Computed values

We ran ωB97M-V/C-PCM//B3LYP-D4 on the aqueous cleavage of the Si-C bond of Si(OH)3-CH2SiH3 (a cluster model of SiC or SiCO) by acid hydrolysis with H3O⁺ (2 further explicit waters, etchant at 1 mol/L, dissociative path) (remark: this method missed its lab check; no saddle was found, so a constrained structure stands in for it; probably too high, as the hydronium must stay beside the bond) and found that its Gibbs energy of the second transition state relative to the separated reactants (Si-C breaks, 25 °C) is 127.3 kJ/mol.

We ran PBEsol on As migration by the interstitial mechanism in α-quartz GeO2 in P3121 (path: the lowest for long-range travel along one line, charge +3) (remark: not checked against measurements) and found that its migration barrier is 0.79 eV.

When an In atom (bonded to 5 O at 2.04 to 2.27 Å) in amorphous InGaZnO4 of low density (4.75 g/cm³) (defect-free, quenched sample 4) is calculated with r2SCAN (remark: such values missed their lab check, which had only other elements; a learned potential made the glass), the ¹¹⁵In NQCC (C_Q) is 243 MHz and the quadrupole asymmetry parameter η is 0.87.

We ran scalar-relativistic MP2 on an isolated pair of neutral Mg and K atoms (lowest electronic state found, relative to the separate atoms) (remark: not checked against measurements) and found that its interaction energy at a separation of 0.125 Å is 11416.2 eV, its interaction energy at a separation of 0.15 Å is 8346.3 eV, its interaction energy at a separation of 0.2 Å is 4831.6 eV, its interaction energy at a separation of 0.25 Å is 3034.4 eV, its interaction energy at a separation of 0.3 Å is 2048.0 eV and its interaction energy at a separation of 0.35 Å is 1470.9 eV.

When an orthorhombic (Pca2_1) Hf0.5Zr0.5O2(001) ferroelectric capacitor with W(110) electrodes at zero bias (8 cation planes thick, ordered alloy, bcc W strained to fit the film, abrupt single-domain model, polarization counted from cubic fluorite, with Nb in place of all the outermost cations and 1/2 O added for each outermost cation at its top interface, polarized toward the top interface) is calculated with r2SCAN+rVV10 (remark: not checked against measurements), the mid-film out-of-plane polarization as a fraction of the bulk value is 101 %.

When a zinc–zinc defect pair (Zn_Si–Zn_Si) in Si (charge 0, spin 1, about D3d symmetry, nucleus: Si with 4 Si at 2.35 to 2.36 Å, 3.8 Å from the atom with the most spin, mean of 12 alike) is calculated with HSE06 (remark: the ground state is unsure; probably depends on the cell's size; the isotropic part lacks core polarization), the isotropic HFCC of ²⁹Si is -1.98 MHz and the ²⁹Si anisotropic HFCC A_aniso (A∥ = A_iso + 2A_aniso) is -1.44 MHz.

We ran scalar-relativistic r2SCAN on the germanium–tantalum neutral-atom pair in isolation (lowest electronic state found, classical scattering by the repulsive part of the potential, Ta striking Ge at rest, by laboratory energy) (remark: not checked against measurements) and found that its nuclear stopping cross-section Sn(E) at E = 349 eV is 648 eV Å², its nuclear stopping cross-section Sn(E) at E = 1047 eV is 1250 eV Å², its nuclear stopping cross-section Sn(E) at E = 3491 eV is 2360 eV Å² and its nuclear stopping cross-section Sn(E) at E = 10474 eV is 3990 eV Å².

When an O atom (bonded to 2 In and 2 Ga at 1.93 to 2.25 Å) in amorphous In-Ga-O with In:Ga = 1:1 (defect-free, quenched sample 1) is calculated with r2SCAN (remark: such values missed their lab check; a learned potential made the glass), the ¹⁷O quadrupole coupling constant (C_Q) is -3.02 MHz and the quadrupole asymmetry parameter η is 0.84.

When Zr-doped SrTiO3 perovskite (1 Zr replacing Ti per 8 f.u.) (stress-free, space group R3, pseudocubic axes a ≤ b ≤ c, single domain at 0 K and fixed strain) is calculated with PBEsol (remark: the same calculation in r2SCAN+rVV10 missed its lab check; seems to include a switch that may be irreversible; the cell is polar, so this may be a frozen ferroelectric's response; omits the quantum motion that keeps real SrTiO3 non-polar), the relative permittivity εr in the c direction from the D–E chord between ±1 MV/cm is 248, the P(1 MV/cm) − P(0) along c in the stiffer sense is 5.94 μC/cm², the capacitive energy density on charging to 1 MV/cm along +c or −c, whichever is dielectrically stiffer is 2.74 J/cm³, the electric polarisation induced by a 1 MV/cm field in the more polarisable sense of the c axis is 37.85 μC/cm² and the ESD at 1 MV/cm (along c, softer polarity) is 3.25 J/cm³.

When an O atom (bonded to 2 In and 1 Ga at 1.84 to 2.13 Å) in amorphous In-Ga-Zn oxide (In:Ga:Zn = 1:2:1) (defect-free, quenched sample 3) is calculated with HSE06 on r2SCAN geometries (remark: such values missed their lab check; a learned potential made the glass; the sign means little, as η is near 1), the ¹⁷O quadrupole coupling constant (C_Q) is 5.04 MHz.

We ran LAK on r2SCAN geometries on ZnO:Mo (P63mc, [Mo] = 1.2×10²¹ cm⁻³, 2.78% of Zn sites) (periodic array of neutral dopants, at the undoped r2SCAN lattice, site symmetry 3m, no spin-orbit coupling) (remark: the same calculation in HSE06 missed its lab check) and found that its increase in the optical gap ΔEg,opt (undoped host, rigid bands, equal electron density) is 1.856 eV, its optical effective mass m*_opt from rigidly filling the undoped host's conduction band with as many electrons is 0.561 m_0 and its unscreened Drude plasma frequency of the pure host with equivalent rigid-band electron doping is 2.40 eV.

When the reaction O-H* + RuO4 → O-RuO3(OH)* on a-Ta2O5 with a surface OH coverage of 4.7 per nm² (1.27 nm² cell) is calculated with r2SCAN+rVV10 (remark: not checked against measurements; one patch of a glass that a learned potential made; the slab has a lower form), the ΔE_rxn (separated reactants → adsorbed products) is 0.32 eV.

When interstitial H in amorphous In-Zn oxide (In:Zn = 1:3) (mean over sites) is calculated with HSE06 (relaxed in HSE06) (remark: a learned potential made the glass; not checked against measurements), the Ea,min (single proton hop to another O, q = +1) is 0.61 eV.

When La-doped rutile TiO2 with 2 La replacing Ti and 1 O vacancy per 8 formula units (lowest arrangement found, (110) film at -2% biaxial strain, space group P1, the ideal rutile cell's axes a ≤ b, single domain at 0 K and fixed strain) is calculated with r2SCAN+rVV10 with PBEsol's Born charges and ε∞ (remark: this method missed its lab check; the rutile cell is probably only metastable; the rutile cell is partly reconstructed; for one orientation of the dopants; undoped rutile TiO2 comes out much too soft), the minimum eigenvalue of the total (electronic + ionic) dielectric tensor is 13.5, the intermediate principal value of the static permittivity tensor is 26.9 and the max. principal static k-value is 29.1.

We ran transition-state theory on ωB97M-V//r2SCAN+rVV10 on 2,2,6,6-tetramethyl-3,5-heptanedione (enol) adsorbed on a-SiO2 with a surface OH coverage of 4.1 per nm² (1.45 nm² cell, gas at 10 Pa) (remark: not checked against measurements; one patch of a glass that a learned potential made; the slab has a lower form) and found that its log10 of the equilibrium fractional coverage by the intact molecule at 250 °C, ignoring reactions is -2.7.

We ran RPBE//rev-vdW-DF2 on the reaction Mo(CH2CHCH2)* → Mo(CH2CHCH)* + H* on Mo(110) and found that its forward activation barrier from the adsorbed reactant is 0.86 eV.